When Al1 Ga6 La1 [P4/mmm] (+1% uniaxial deformation along [110]) is calculated with r2SCAN, the uniaxial stress (+ tensile, − compressive) is -0.345 GPa.